Calculated properties

At the ωB97M(2)//PBE0-D3(BJ) level, the gas-phase reaction HfCl3(NEt2) → HfCl3(NHEt) + C2H4 (remark: not checked against measurements) shows a ΔH(298 K) of reaction of 86.5 kJ mol⁻¹. At the PBE0-D3(BJ) level, the gas-phase reaction Zr(OEt)4 + HF → ZrF(OEt)3 + EtOH (remark: not checked against measurements) shows a ΔH(298 K) of reaction of -46.2 kJ mol⁻¹ and an entropy of reaction, ΔS_rxn (T = 298 K, P = 1 bar) of 39 J/(mol K). At the r²SCAN-D4//PBE0-D3(BJ) level, the gas-phase reaction Zr(iPr)Cl3 → ZrHCl3 + propene (remark: not checked against measurements) shows a ΔH(298 K) of reaction of 134.5 kJ mol⁻¹. At the r²SCAN+rVV10//PBE0-D3(BJ) level, the gas-phase reaction N2 → 2 N (remark: not checked against measurements) shows an enthalpy change for the reaction at 298 K of 914.0 kJ mol⁻¹. According to r²SCAN-D4//ωB97X-D3(BJ), the gas-phase reaction HfCl4 + Si(OH)(CH3)(OSiH3)2 → Hf(OSi(CH3)(OSiH3)2)Cl3 + HCl (second reactant: a molecular model of a silanol beside a methyl; surface modeled: a low-k organosilicate) (remark: not checked against measurements) has a molar reaction enthalpy ΔrH at T = 298 K of -12.7 kJ mol⁻¹. According to PBE0-D3(BJ)//ωB97X-D3(BJ), the vapor-phase conversion of MoF6 and BH3 into MoHF5 and BH2F by exchange of ligands (remark: not checked against measurements) has a molar reaction enthalpy ΔrH at T = 298 K of -34.4 kJ mol⁻¹. According to r²SCAN-D4//ωB97X-D3(BJ), Ir(Me-amd)(CO)2 + NH3 → IrH(Me-amd)(NH2)(CO)2 (oxidative addition, gas phase) (Me-amd: N,N'-dimethylacetamidinate) (remark: the same calculation in ωB97M-V missed its lab check on transition metals' reaction enthalpies) has a molar reaction enthalpy ΔrH at T = 298 K of 30.2 kJ mol⁻¹. At the ωB97M(2)//PBE0-D3(BJ) level, the gas-phase reaction SbH2(iBu) → SbH + isobutane (remark: not checked against measurements) shows a ΔH(298 K) of reaction of 67.0 kJ mol⁻¹. At the r²SCAN-D4//PBE0-D3(BJ) level, the gas-phase reaction Rh(thd)3 + H2 → RhH(thd)2 + Hthd (thd: 2,2,6,6-tetramethyl-3,5-heptanedionato) (remark: not checked against measurements) shows a ΔH(298 K) of reaction of 92.9 kJ mol⁻¹. At the ωB97M(2)//PBE0-D3(BJ) level, the gas-phase reaction Ir(iPr-amd)(chd) + H2 → IrH(chd) + HiPr-amd (chd: 1,3-cyclohexadiene, iPr-amd: N,N'-diisopropylacetamidinato) (remark: not checked against measurements) shows a ΔH(298 K) of reaction of 173.9 kJ mol⁻¹. According to ωB97M-V//ωB97X-D3(BJ), the gas-phase reaction MoOF4 + Si(NH2)3 → MoF4 + Si(O)(NH2)3 (second reactant: a molecular model of a K centre, which is a threefold Si with an unpaired electron; surface modeled: silicon nitride) (remark: not checked against measurements; the pair has a much lower bound form, so the molecule may stay on the site instead) has a molar reaction enthalpy ΔrH at T = 298 K of 28.9 kJ mol⁻¹, a reaction Gibbs energy ΔrG at 100 °C and 1 bar of 18.0 kJ mol⁻¹, a reaction Gibbs energy ΔrG at 200 °C and 1 bar of 15.3 kJ mol⁻¹, a reaction Gibbs energy ΔrG at 300 °C and 1 bar of 12.7 kJ mol⁻¹ and a reaction Gibbs energy ΔrG at 400 °C and 1 bar of 10.1 kJ mol⁻¹. According to ωB97M-V//PBE0-D3(BJ), the gas-phase reaction ZnMe(NHiPr) → ZnHMe + HN=CMe2 (remark: not checked against measurements) has a ΔH(298 K) of reaction of 91.2 kJ mol⁻¹, a Gibbs energy change on reaction at 298 K and 1 bar of 50 kJ mol⁻¹, a Gibbs energy change on reaction at 500 K and 1 bar of 20 kJ mol⁻¹ and a Gibbs energy change on reaction at 700 K and 1 bar of -10 kJ mol⁻¹. According to PW6B95-D3(BJ)//ωB97X-D3(BJ), the vapor-phase conversion of Zn(CH3)2 and AlH3 into ZnH(CH3) and AlH2(CH3) by exchange of ligands (remark: not checked against measurements) has a molar reaction enthalpy ΔrH at T = 298 K of -16.7 kJ mol⁻¹. At the ωB97M-V//ωB97X-D3(BJ) level, the gas-phase formation of Ta(NH2NH)F4 and HF from TaF5 and N2H4 by protonolysis (remark: this method missed its lab check on transition metals' reaction enthalpies) shows a molar reaction enthalpy ΔrH at T = 298 K of 29.1 kJ mol⁻¹, a reaction Gibbs energy ΔrG at 100 °C and 1 bar of 38.6 kJ mol⁻¹, a reaction Gibbs energy ΔrG at 200 °C and 1 bar of 40.8 kJ mol⁻¹, a reaction Gibbs energy ΔrG at 300 °C and 1 bar of 42.7 kJ mol⁻¹ and a reaction Gibbs energy ΔrG at 400 °C and 1 bar of 44.4 kJ mol⁻¹. At the r²SCAN-D4//ωB97X-D3(BJ) level, the gas-phase ligand exchange TaI5 + Zn(C2H5)2 → Ta(C2H5)I4 + Zn(C2H5)I (remark: not checked against measurements) shows a molar reaction enthalpy ΔrH at T = 298 K of -62.7 kJ mol⁻¹. At the r²SCAN-D4//ωB97X-D3(BJ) level, the formation of RhH(SiH3)(acac) from Rh(acac) and SiH4 via gas-phase oxidative addition (acac: acetylacetonate) (remark: the same calculation in ωB97M-V missed its lab check on transition metals' reaction enthalpies; a ground state's spin is unsure; the bond is only partly broken in the product) shows a molar reaction enthalpy ΔrH at T = 298 K of -235.5 kJ mol⁻¹. At the PBE0-D3(BJ)//ωB97X-D3(BJ) level, the gas-phase protolysis Ir(EtCp)(cod) + HI → Ir(cod)I + EtCpH (EtCpH: 1-ethylcyclopentadiene, cod: 1,5-cyclooctadiene) (remark: the same calculation in ωB97M-V missed its lab check on transition metals' reaction enthalpies) shows a molar reaction enthalpy ΔrH at T = 298 K of 77.6 kJ mol⁻¹. According to ωB97M-V//ωB97X-D3(BJ), the vapor-phase conversion of TaF5 and Al(CH3)3 into Ta(CH3)F4 and Al(CH3)2F by exchange of ligands (remark: not checked against measurements) has a molar reaction enthalpy ΔrH at T = 298 K of -36.5 kJ mol⁻¹, a reaction Gibbs energy ΔrG at 100 °C and 1 bar of -44.1 kJ mol⁻¹, a reaction Gibbs energy ΔrG at 200 °C and 1 bar of -46.2 kJ mol⁻¹, a reaction Gibbs energy ΔrG at 300 °C and 1 bar of -48.2 kJ mol⁻¹ and a reaction Gibbs energy ΔrG at 400 °C and 1 bar of -50.3 kJ mol⁻¹. According to ωB97M-V//PBE0-D3(BJ), the gas-phase reaction MoCp2H2 + H2 → MoCpH3 + CpH (remark: not checked against measurements; unsure, as CCSD(T) disagrees; a ground state's spin is unsure) has a ΔH(298 K) of reaction of 318.2 kJ mol⁻¹, a Gibbs energy change on reaction at 298 K and 1 bar of 286 kJ mol⁻¹, a Gibbs energy change on reaction at 500 K and 1 bar of 265 kJ mol⁻¹ and a Gibbs energy change on reaction at 700 K and 1 bar of 244 kJ mol⁻¹. According to ωB97M-V//PBE0-D3(BJ), the gas-phase reaction CH3N(CH3)CH2CHCH2 → N(CH3)2 + CH2CHCH2 (remark: not checked against measurements) has an enthalpy change for the reaction at 298 K of 267.0 kJ mol⁻¹. According to r²SCAN-D4//ωB97X-D3(BJ), the gas-phase formation of Zn(C2H5)I and C2H6 from Zn(C2H5)2 and HI by protonolysis has a molar reaction enthalpy ΔrH at T = 298 K of -189.6 kJ mol⁻¹. According to ωB97M-V//ωB97X-D3(BJ), RuO4 + H2 → RuH(O)3(OH) (addition, gas phase) (remark: not checked against measurements; a species has a lower, rearranged form) has a molar reaction enthalpy ΔrH at T = 298 K of 36.6 kJ mol⁻¹, a reaction Gibbs energy ΔrG at 100 °C and 1 bar of 73.3 kJ mol⁻¹, a reaction Gibbs energy ΔrG at 200 °C and 1 bar of 83.5 kJ mol⁻¹, a reaction Gibbs energy ΔrG at 300 °C and 1 bar of 93.9 kJ mol⁻¹ and a reaction Gibbs energy ΔrG at 400 °C and 1 bar of 104.3 kJ mol⁻¹. According to rev-vdW-DF2//PBE0-D3(BJ), the gas-phase reaction CoI2 → CoI + I (remark: not checked against measurements; spin-orbit coupling is treated only roughly) has an enthalpy change for the reaction at 298 K of 281.1 kJ mol⁻¹. According to r²SCAN-D4//ωB97X-D3(BJ), the gas-phase abstraction Pt(CH3)2(cod) + OH → Pt(cyclo[CH2CH2CHCHCH2CHCHCH])(CH3)2 + H2O (cod: 1,5-cyclooctadiene) (remark: the same calculation in ωB97M-V missed its lab check on transition metals' reaction enthalpies) has a molar reaction enthalpy ΔrH at T = 298 K of -127.7 kJ mol⁻¹.